Computed values

crystal & space group & method & formation energy from the elements [eV/atom] \\
\hline
ThSnPo & P4/nmm & r²SCAN+rVV10 & -0.95 \\
CsPaSe$_{3}$ & P6$_{3}$/mmc & r²SCAN+rVV10 & -1.62 \\